Task: estimate the r²SCAN result for the (110) cubic Fr₃Bi surface [Fm3̄m, cubic] (9.9-Å-thick slab).
Answer: mean distance to the nearest neighbour 4.015 Å, distance between the film's outermost nuclei 7.780 Å and shortest distance between two atoms 3.937 Å